[binary-encounter-Bethe (BEB) theory on G0W0 levels//ωB97X-D3(BJ)] gaseous TiH2F, name: fluorodihydridotitanium (remark: not checked against measurements; an electronic state is unsure): total electron-impact ionization cross section at 70 eV = 5.81 Å², total electron-impact ionization cross section at 100 eV = 5.83 Å², total electron-impact ionization cross section at 200 eV = 4.92 Å², total electron-impact ionization cross section at 500 eV = 3.06 Å², total electron-impact ionization cross section at 1000 eV = 1.90 Å²
[binary-encounter-Bethe (BEB) theory on G0W0 levels//ωB97X-D3(BJ)] gaseous AlMe2(SiCl3), name: dimethyl(trichlorosilyl)aluminium (remark: not checked against measurements): total electron-impact ionization cross section at 70 eV = 22.9 Å², total electron-impact ionization cross section at 100 eV = 21.7 Å², total electron-impact ionization cross section at 200 eV = 16.5 Å², total electron-impact ionization cross section at 500 eV = 9.32 Å², total electron-impact ionization cross section at 1000 eV = 5.56 Å²
[binary-encounter-Bethe (BEB) theory on G0W0 levels//ωB97X-D3(BJ)] gaseous Ca(OH)2, name: dihydroxocalcium (remark: not checked against measurements): total electron-impact ionization cross section at 70 eV = 7.88 Å², total electron-impact ionization cross section at 100 eV = 7.72 Å², total electron-impact ionization cross section at 200 eV = 6.26 Å², total electron-impact ionization cross section at 500 eV = 3.74 Å², total electron-impact ionization cross section at 1000 eV = 2.28 Å²